Computed values

Calculations on Hf4ON [P21/c] with r2SCAN yield a bare plasma frequency ωpl of 3.16 eV, a root mean square (RMS) electron velocity on the Fermi surface of 3.68 ×10⁵ m/s, an electrical resistivity times electron MFP of 19.1 ×10⁻¹⁶ Ω m², a lowest Drude plasma frequency of 2.46 eV, a maximum plasma frequency of 3.84 eV and a resistivity scaling figure of merit ρλ for the best axis of 13.6 ×10⁻¹⁶ Ω m².

Calculations on monoclinic Ga5Al6 [C2/m, #12] with r2SCAN yield a bare plasma frequency ωpl of 9.05 eV, a root mean square (RMS) electron velocity on the Fermi surface of 12.1 ×10⁵ m/s, an electrical resistivity times electron MFP of 7.68 ×10⁻¹⁶ Ω m², a lowest Drude plasma frequency of 8.26 eV, a maximum plasma frequency of 9.44 eV and a resistivity scaling figure of merit ρλ for the best axis of 7.12 ×10⁻¹⁶ Ω m².